Simulation summary

Q: What does DFT (PBEsol) give for InPt2YP in P4/nmm?
A: The formation energy from the elements is -0.8 eV/atom.

Q: What does DFT (PBEsol) give for VHf2S3Se3 in P3m1 (remark: doubtful: it includes the strain energy of another functional's geometry)?
A: The formation energy from the elements is -1.2 eV/atom.

Task: estimate the DFT (r2SCAN) result for CoMoSi in F-43m (remark: doubtful: it includes the strain energy of another functional's geometry).
Answer: formation energy from the elements -0.2 eV/atom

Task: estimate the PET-OMat-S (machine-learned potential) result for Ni4MgS8 in R-3m.
Answer: formation energy from the elements -0.4 eV/atom

Task: estimate the PET-OMAD-S (machine-learned potential) result for Pt2Li in Fd-3m.
Answer: formation energy from the elements -0.4 eV/atom

Q: What does DFT (PBEsol) give for YCuNi4 in Cmmm?
A: The formation energy from the elements is -0.3 eV/atom.

Q: What does MACE-MPA-0 (machine-learned potential) give for CuLiH2 in R-3m (initial space group C2/m)?
A: The formation energy from the elements is -0.2 eV/atom.

Q: What does DFT (PBE) give for GaScCu2O4 in P-31m?
A: The formation energy from the elements is -1.8 eV/atom.

Q: What does DFT (PBE) give for AlGaPSb in R3m?
A: The formation energy from the elements is -0.3 eV/atom.

Task: estimate the DFT (PBEsol) result for Bi2Pd2Ba in P4/mmm.
Answer: formation energy from the elements -0.5 eV/atom

Task: estimate the MACE-MPA-0 (machine-learned potential) result for Hf4C3N in R-3m.
Answer: formation energy from the elements -1.3 eV/atom

Q: What does LAK give for TaNbN2 in P3m1 (remark: doubtful: it includes the strain energy of another functional's geometry)?
A: The formation energy from the elements is -1.2 eV/atom.